Computed values

RPBE-D3//r²SCAN+rVV10 run on HBr adsorbed on GaN(10-10), with one F on each top Ga and one H on each top N, molecular adsorption, coverage 1.01 nm⁻² (remark: not checked against measurements) finished: adsorption energy, negative when adsorption is favourable = -0.44 eV
HSE06 hybrid DFT run on monoclinic hafnium dioxide [No. 14], (F_i + Ti_Hf) complex, charge -2, spin 1/2, about C1 symmetry, nucleus: O with 1 Ti at 1.97 Å and 2 Hf at 2.05 to 2.08 Å, 1.97 Å from the atom with the most spin finished: atomic p spin population ρ_p (PAW sphere) = -0.010 electrons
PBEsol ΔSCF on r²SCAN+rVV10 geometries run on hydroxyl-covered monoclinic ZrO2(-111) with a bridging OH density of 4.5 × 10¹⁴ cm⁻², surface O atom (bonded to H and Zr; accepting an H bond from N; 0.4 Å above the adsorbate-free surface's top heavy atom) beside intact adsorbed benzotriazole, coverage = 0.75/nm2 (remark: its lab check passed, but had no case like this; at best metastable, as a reacted form is lower; a bond of the surface opens) finished: O 1s BE (vs. E_vac of the adsorbate-free surface, one-point calibration to experiment) = 536.05 eV, binding energy offset of the oxygen 1s photoemission peak from the substrate's own peak = 1.22 eV
DFT (PBEsol) run on α-cristobalite SiO2(101) surface with 4.9 single silanol groups per nm², band of the antisymmetric Si-O stretch of O bonded to two Si (one mode per cell) at the reacting site after the step O-H* + SiMe3(OEt) → O-SiMe2(OEt)* + CH4, 1.6 nm² per periodic cell (remark: not checked against measurements; the product may have lower forms; rough, from few k-points) finished: sum of the two in-plane components of the infrared intensity per cell = 140 km/mol
HSE06-D3(BJ)//r²SCAN+rVV10 run on slab of Si(110) whose top-layer atoms are each capped with one F, etch step (*Si)SiF3 + H2O(g) → *SiH + SiF3(OH)(g) (H2O breaking the last Si-Si back bond; once the site has reacted with 2 F2), A_cell = 1.25 nm² (remark: its k-points omit Γ, so the gap may be too wide) finished: calculated E_gap (thin slab, incl. surface states, before reaction) = 2.46 eV, energy of the highest occupied state of the initial slab, referenced to vacuum = -7.44 eV, slab LUMO energy vs. vacuum before the reaction step = -4.97 eV, calculated transition-state bandgap of the thin slab with surface states = 2.31 eV
rev-vdW-DF2//r²SCAN+rVV10 run on H-terminated Ge(100)-(2×1) (one H on each dimer atom) after adsorption of 0.8 O per nm², reaction O(g) → O(surface), 1.28 nm² slab cell (remark: r2SCAN+rVV10 missed its lab check on metals) finished: mean energy of reaction for building up this coverage from zero = -5.52 eV
PBE0-D3(BJ)//ωB97X-D3(BJ) run on reactant complex of the gas-phase ligand exchange SiH2(CH3)(N(CH3)2) + BH3 → SiH3N(CH3)2 + BH2CH3, S = 0 (remark: not checked against measurements) finished: enthalpy minus the summed enthalpies of the isolated reactants, all at 298 K = -144.2 kJ/mol
r²SCAN+rVV10//rev-vdW-DF2 run on HCl adsorbed on Si-terminated TaSi2(10-12) precovered with 5.2 Cl per nm², 1.53 nm² cell (remark: the same calculation in rev-vdW-DF2 missed its lab check on clean surfaces) finished: surface binding energy of the adsorbate, E_b (negative if bound) = -0.34 eV, E_ads − E_ads(clean surface), positive if weaker = -0.10 eV
ωB97X-D3(BJ) run on transition state of the gas-phase protolysis Pt(CH3)(cod)Cl + HCl → Pt(cod)Cl2 + CH4, singlet path; cod: 1,5-cyclooctadiene finished: breaking Pt–C bond length = 2.24 Å, Pt–C Mayer BO (bond being broken) = 0.51, breaking H–Cl bond length = 1.74 Å, H–Cl Mayer BO (bond being broken) = 0.39, r_Pt–Cl (forming bond) = 2.97 Å, Mayer bond order of the forming Pt-Cl bond = 0.25
r²SCAN+rVV10//rev-vdW-DF2 run on sublimation Sn3(Me)6S3(s) → Sn3(Me)6S3(g), molecular crystal, P43212, Z = 4 (primitive cell) (remark: the same calculation in rev-vdW-DF2 missed its lab check on differences between like compounds) finished: latent heat of sublimation at 298 K = 117.4 kJ/mol
r²SCAN on HSE06 geometries run on bixbyite In2O3 [Ia-3], W on In's site next to a vacancy of In, charge +1, spin 1/2, on the In site with 6 O at a mean 2.18 Å and the In site with 6 O at a mean 2.19 Å, about C1 symmetry, nucleus: O with 3 In at 2.16 to 2.30 Å, with the most spin (remark: this charge is never the stable one; in a test radical the isotropic part was over 25% off the all-electron value) finished: isotropic hyperfine parameter a for ¹⁷O = -90.3 MHz, A_dip(¹⁷O) (A∥ = A_iso + 2A_dip) = -117 MHz
ωB97M-V//r²SCAN+rVV10 run on clean α-Al2O3(0001), reaction Al* + GeCl4(g) → [1 Ge in Al's place, with 1 Cl adsorbed]* + AlCl3(g) at a top Al atom (originally bonded to 3 O), 1.37 nm² slab cell (remark: not checked against measurements) finished: reaction energy ΔE of the surface conversion = -0.40 eV
r²SCAN+rVV10 run on Hf0.5Zr0.5O2:Ge,Ce (6.25 and 6.25 cat%, respectively) in the monoclinic P21/c phase, unstressed, disorder represented by a single Hf14Zr14Ge2Ce2O64 quasirandom cell finished: volumetric mass density = 7.741 g/cm3, effective polar-mode frequency = 330 1/cm
r2SCAN meta-GGA run on amorphous InGaZnO4 (cooled at 3 K/ps), Ga atom (bonded to 6 O; 3.31 Å from the defect) at interstitial H (charge -1; as a hydroxyl; nearest metals Ga at 2.4 Å, Zn at 2.4 Å, In at 2.5 Å, In at 2.8 Å and Ga at 3.3 Å) (remark: such values missed their lab check; a learned potential made the glass; it may ionize in a larger cell; metals trap two of the electrons, and in HSE06 such forms are almost never as stable as charge +1; includes a lasting rearrangement of the glass) finished: NQCC C_Q for Ga-71 = 9.8 MHz, quadrupolar asymmetry parameter η_Q = 0.29
rev-vdW-DF2//r²SCAN+rVV10 run on (-111) surface of β-ZrF4, ligand transfer F* + GaCl3 → Cl* + GaFCl2, which hands Cl to a top Zr atom (originally bonded to 6 F), 1.80 nm² slab cell (remark: r2SCAN+rVV10 missed its lab check on barriers; a higher saddle may lie on the way; a lower path may exist; the barrier may be largely the molecule's release from another site) finished: activation energy from the adsorbed state = 0.65 eV, transition-state energy vs. reactants at infinite separation = -0.14 eV, reverse barrier height referenced to the adsorbed products = 0.11 eV, overall activation energy with desorption included, taken as the largest climb from any state to a later one = 1.42 eV
HSE06 hybrid DFT run on a Si dangling bond (backed by one Ge, one O and one Si) near the interface of HfO2/SiO2 on Si0.5Ge0.5(001) strained to Si, 0.4 Å into the Si0.5Ge0.5 from interface 4, the lower (001) face of Si0.5Ge0.5 against SiO2, total charge 0, reaction: Si• + H2O → Si-OH + H (remark: one path at one site in one model; the molecule starts bonded to another atom; the released atom ends up bonded, not free; not checked against measurements) finished: E_a,fwd = 1.44 eV, reaction energy (negative = exothermic) = -0.16 eV
harmonic transition-state theory on r²SCAN+rVV10//rev-vdW-DF2 run on Ta(HCl)NCl4* dissociation into TaNCl4* + HCl* on the nitrogen-terminated (10-11) surface of ε-TaN (remark: the same calculation in rev-vdW-DF2 missed its lab check on barriers; no saddle, as the path falls straight to the products; a reactant or product has no intact minimum; further bonds break past the saddle) finished: 200 °C forward rate constant, log10(k/s⁻¹) = 10.2, 300 °C forward rate constant, log10(k/s⁻¹) = 10.7, 400 °C forward rate constant, log10(k/s⁻¹) = 11.1
ωB97M-V/SMD//B3LYP-D4 with no outer waters run on aqueous [Cd(C6H4O2)(OH)(H2O)]⁻, roughly tetrahedral, singlet, ligand bound by 2 phenolic O; ligand, in any protonation state: catecholate finished: HOMO energy = -7.117 eV, energy of the lowest unoccupied molecular orbital (which may be diffuse) = 0.594 eV, solvation energy from a continuum solvent model = -259.7 kJ/mol, μ (center-of-mass origin) = 1.96 D
r2SCAN meta-GGA run on amorphous Ga-Zn oxide (Ga:Zn = 5:1), Ga atom (bonded to 4 O; 2.31 Å from the defect) at interstitial H (charge +1; as a hydroxyl; nearest metals Ga at 2.3 Å, Ga at 2.5 Å, Zn at 2.6 Å, Ga at 2.6 Å and Zn at 3.1 Å) (remark: not checked against measurements; a learned potential made the glass; without the cell's charged background, about 0.2 eV higher per unit of positive charge; with the core hole its sign may differ) finished: Ga 1s BE shift (initial state only) vs. mean Ga BE of the defect-free film = 0.18 eV, defect-induced initial-state shift in the Ga 1s binding energy of the same atom = 0.19 eV
PBE0-D3(BJ)//ωB97X-D3(BJ) run on gas-phase dissociation TeMe(NHtBu) → TeMe + NHtBu (remark: not checked against measurements) finished: bond strength (BDE, 0 K) = 1.97 eV
DD-r²SCAN run on zinc-blende SiGe [F-43m], Sn on Ge's site next to a vacancy of Si, an ordered alloy, in its lowest form at each charge (remark: the spin is unsure; not checked against measurements) finished: (-/0) CTL above the VBM = 0.46 eV, dε(0/-1)/dP, referenced to the VBM = -10 meV/GPa, pressure derivative of the (0/-1) level depth below the conduction-band minimum = -7 meV/GPa
PBEsol on HSE06 geometries run on HZO [No. 7], Fe_Hf defect, polar orthorhombic phase, Hf and Zr in alternate (001) planes, charge +1, spin 5/2, about C1 symmetry, nucleus: O with 1 Fe at 1.86 Å and 2 Zr at 2.10 to 2.25 Å, 1.86 Å from the atom with the most spin (remark: a lower, rearranged state exists; not a gapped ground state in this method) finished: isotropic hyperfine parameter a for ¹⁷O = -5.57 MHz, A_dip(¹⁷O) (A∥ = A_iso + 2A_dip) = 2.33 MHz, ¹⁷O NQCC = -4.26 MHz, net spin within the atom's Voronoi cell = 0.134 electrons
HSE06 on r²SCAN geometries run on amorphous In-Ga-Zn oxide (In:Ga:Zn = 1:3:6), Ga atom (bonded to 4 O; 3.34 Å from the defect) at an O vacancy (charge +2; the missing O was bonded to 1 In and 3 Zn; nearest metals Zn at 2.0 Å, Zn at 2.0 Å, In at 2.4 Å, Zn at 2.5 Å and Zn at 2.9 Å) (remark: such values missed their lab check; a learned potential made the glass) finished: NQCC C_Q for Ga-71 = -16.9 MHz
HSE06 + one-dimensional multiphonon theory run on cubic scandium(III) oxide [No. 206], V_Sc defect, Sc site, CN = 6 (O), d_avg = 2.12 Å, M = 1 μB (q = 0), 0 μB (q = -1) (remark: one charge is never the lowest (negative U); from an extrapolated curve; near or past the s-wave limit, so it only shows fast capture; such values missed their lab check badly, and real capture can be far faster) finished: hole capture cross-section σ_p at 300 K via direct multiphonon emission, defect charge q = -1 before capture = 2.1e-14 cm², hole capture cross-section σ_p at 150 K via direct multiphonon emission, defect charge q = -1 before capture = 3.3e-14 cm², hole capture cross-section σ_p at 450 K via direct multiphonon emission, defect charge q = -1 before capture = 1.8e-14 cm², hole trapping coefficient at 300 K via direct multiphonon emission, trap charge state -1 prior to capture = 9.4e-08 cm³/s, E_a of the hole-capture cross-section σ_p(T) around 300 K (initial charge state q = -1) = -0.01 eV